r2SCAN meta-GGA gives a Ga atom (neighbours O at 1.81, 1.82, 1.89 and 1.94 Å; nearest metal Zn at 2.86 Å; 3.39 Å from the defect) at an O vacancy holding one H (charge 0; as H on metal; the missing O was bonded to 2 Ga and 1 Zn; nearest metals Zn at 1.6 Å, Ga at 2.0 Å, Ga at 2.6 Å, Ga at 3.2 Å and Zn at 3.2 Å) in amorphous Ga-Zn oxide (Ga:Zn = 1:2) (remark: a learned potential made the glass; it may ionize in a larger cell; this form is never the stable one in HSE06) a s-orbital spin population in the atom's PAW sphere of 0.004 electrons, an α minus β p-electron population in the atom's PAW sphere of 0.003 electrons and an on-site d spin population (PAW sphere) of 0.001 electrons.
HSE06 on r²SCAN geometries predicts that an H atom (no metal; nearest O at 2.59 and 3.43 Å; H at 0.747 Å) at an O vacancy with two H 3.0 Å away (charge +1; as H2; the missing O was bonded to 1 Ga and 2 Zn; the metals nearest to the vacant site are Ga at 1.8 Å, Zn at 2.6 Å, Zn at 2.8 Å, In at 3.1 Å and Ga at 3.7 Å) in amorphous InGaZnO4 of low density (4.75 g/cm³) (remark: a learned potential made the glass; the structure isn't a minimum in HSE06; this form is never the stable one in HSE06) has a s-orbital spin population in the atom's PAW sphere of 0.001 electrons.
r2SCAN meta-GGA predicts that an H atom (neighbours Zn at 1.67 Å (which has 3 O), In at 1.83 Å (4 O); nearest O at 2.32 and 2.72 Å) at an O vacancy with one H 3.4 Å away (charge 0; as H on metal; the missing O was bonded to 3 In and 1 Zn; the metals nearest to the vacant site are Ga at 1.7 Å, In at 1.8 Å, In at 2.3 Å, Zn at 2.9 Å and In at 3.6 Å) in amorphous In-Ga-Zn oxide (In:Ga:Zn = 2:1:1) (remark: a learned potential made the glass; this form is never the stable one in HSE06) has a s-orbital spin population in the atom's PAW sphere of 0.003 electrons.
HSE06 on r²SCAN geometries predicts that an O atom (neighbours Ga at 1.89 Å (which has 4 O), Ga at 1.95 Å (5 O), Ga at 1.98 Å (5 O); 3.2 Å from the defect) at an O vacancy holding one H (charge 0; as H on metal; the missing O was bonded to 2 Ga and 1 Zn; nearest metals Zn at 1.7 Å, Ga at 1.8 Å, Ga at 2.2 Å, Zn at 3.8 Å and Zn at 3.8 Å) in amorphous gallium-zinc oxide (2:1 Ga:Zn) (remark: a learned potential made the glass; the structure isn't a minimum in HSE06; it may ionize in a larger cell; this form is never the stable one in HSE06) has a s-orbital spin population in the atom's PAW sphere of 0.009 electrons and an α minus β p-electron population in the atom's PAW sphere of 0.054 electrons.
LAK on r²SCAN geometries predicts that a Ga atom (neighbours O at 1.83, 1.84, 1.85 and 1.89 Å; nearest metal Ga at 3.03 Å; 5.36 Å from the defect) at an O vacancy holding one H (charge 0; as H on metal; the missing O was bonded to 1 In and 3 Ga; nearest metals Ga at 1.4 Å, Ga at 2.2 Å, In at 2.3 Å, Ga at 2.7 Å and Ga at 3.3 Å) in amorphous indium-gallium oxide (1:2 In:Ga) (remark: a learned potential made the glass; it may ionize in a larger cell; this form is never the stable one in HSE06) has a s-orbital spin population in the atom's PAW sphere of 0.005 electrons, an α minus β p-electron population in the atom's PAW sphere of 0.004 electrons and an on-site d spin population (PAW sphere) of 0.001 electrons.
HSE06 on r²SCAN geometries predicts that an O atom (neighbours Ga at 1.90 Å (which has 4 O), Zn at 1.95 Å (4 O), In at 2.13 Å (4 O); 2.39 Å from the defect) at an O vacancy with one H 3.1 Å away (charge 0; as H on metal; the missing O was bonded to 1 In, 1 Ga and 2 Zn; the metals nearest to the vacant site are Zn at 1.9 Å, In at 2.2 Å, In at 2.4 Å, Ga at 2.7 Å and Ga at 3.4 Å) in amorphous indium gallium zinc oxide with an atomic ratio of In:Ga:Zn = 4:2:3 (remark: a learned potential made the glass; it may ionize in a larger cell; this form is never the stable one in HSE06) has a s-orbital spin population in the atom's PAW sphere of 0.005 electrons and an α minus β p-electron population in the atom's PAW sphere of 0.043 electrons.
LAK on r²SCAN geometries predicts that a Ga atom (neighbours O at 1.82, 1.86 and 1.95 Å; nearest metal Zn at 2.62 Å; 3.17 Å from the defect) with the most spin in its sphere at an O vacancy holding one H (charge 0; as H on metal; the missing O was bonded to 1 In, 1 Ga and 1 Zn; nearest metals Zn at 2.3 Å, Ga at 2.4 Å, In at 2.6 Å, Ga at 2.9 Å and Zn at 3.1 Å) in amorphous indium gallium zinc oxide with an atomic ratio of In:Ga:Zn = 1:4:1 (remark: a learned potential made the glass; this form is never the stable one in HSE06) has a s-orbital spin population in the atom's PAW sphere of 0.123 electrons, an α minus β p-electron population in the atom's PAW sphere of 0.102 electrons and an on-site d spin population (PAW sphere) of 0.009 electrons.
HSE06 on r²SCAN geometries gives a Zn atom (neighbours O at 1.93, 1.99 and 2.06 Å; nearest metal Ga at 2.86 Å; 2.28 Å from the defect) with the most spin in its sphere at an O vacancy holding one H (charge 0; as H on metal; the missing O was bonded to 2 Ga and 1 Zn; nearest metals Ga at 1.7 Å, Ga at 1.9 Å, Zn at 2.3 Å, Zn at 3.0 Å and Zn at 3.3 Å) in amorphous gallium-zinc oxide (1:1 Ga:Zn) (remark: a learned potential made the glass; it may ionize in a larger cell; this form is never the stable one in HSE06) a s-orbital spin population in the atom's PAW sphere of 0.080 electrons, an α minus β p-electron population in the atom's PAW sphere of 0.054 electrons and an on-site d spin population (PAW sphere) of 0.005 electrons.
r2SCAN meta-GGA predicts that an O atom (neighbours Ga at 1.89 Å (which has 3 O), Zn at 1.99 Å (4 O), Zn at 2.01 Å (4 O), Zn at 2.20 Å (5 O); 3.11 Å from the defect) at an O vacancy (charge +1; the missing O was bonded to 1 In and 2 Ga; nearest metals In at 1.4 Å, Ga at 2.0 Å, Ga at 2.4 Å, In at 3.3 Å and Zn at 3.5 Å) in amorphous indium gallium zinc oxide with an atomic ratio of In:Ga:Zn = 2:3:1 (remark: a learned potential made the glass; this form is never the stable one in HSE06) has a s-orbital spin population in the atom's PAW sphere of 0.004 electrons and an α minus β p-electron population in the atom's PAW sphere of 0.055 electrons.
r2SCAN meta-GGA predicts that a Ga atom (neighbours O at 1.81, 1.81, 1.82 and 1.96 Å; nearest metal Ga at 3.10 Å; 3.5 Å from the defect) at an O vacancy with one H 3.0 Å away (charge 0; as H on metal; the missing O was bonded to 3 Ga; the metals nearest to the vacant site are Ga at 1.6 Å, Ga at 1.8 Å, Ga at 2.2 Å, Ga at 3.5 Å and Ga at 3.5 Å) in amorphous indium-gallium oxide (1:5 In:Ga) (remark: a learned potential made the glass; this form is never the stable one in HSE06) has a s-orbital spin population in the atom's PAW sphere of 0.003 electrons, an α minus β p-electron population in the atom's PAW sphere of 0.005 electrons and an on-site d spin population (PAW sphere) of 0.001 electrons.
r2SCAN meta-GGA predicts that an O atom (neighbours Ga at 1.87 Å (which has 4 O), In at 2.13 Å (5 O), In at 2.20 Å (4 O); 3.24 Å from the defect) at an O vacancy holding one H (charge 0; as H on metal; the missing O was bonded to 2 In and 1 Zn; nearest metals In at 1.9 Å, Zn at 2.0 Å, In at 2.5 Å, Ga at 3.3 Å and In at 3.5 Å) in amorphous In-Ga-Zn oxide (In:Ga:Zn = 3:1:1) (remark: a learned potential made the glass; it may ionize in a larger cell; this form is never the stable one in HSE06) has a s-orbital spin population in the atom's PAW sphere of 0.004 electrons and an α minus β p-electron population in the atom's PAW sphere of 0.043 electrons.
r2SCAN meta-GGA gives an O atom (neighbours Ga at 2.03 Å (which has 4 O), Zn at 2.03 Å (4 O), In at 2.13 Å (4 O), In at 2.20 Å (6 O); 2.61 Å from the defect) at an O vacancy with one H 3.1 Å away (charge 0; as H on metal; the missing O was bonded to 2 In and 2 Ga; the metals nearest to the vacant site are Zn at 2.2 Å, In at 2.2 Å, In at 2.3 Å, In at 2.5 Å and Ga at 3.6 Å) in amorphous In-Ga-Zn oxide (In:Ga:Zn = 3:2:1) (remark: a learned potential made the glass; it may ionize in a larger cell; this form is never the stable one in HSE06) a s-orbital spin population in the atom's PAW sphere of 0.005 electrons and an α minus β p-electron population in the atom's PAW sphere of 0.041 electrons.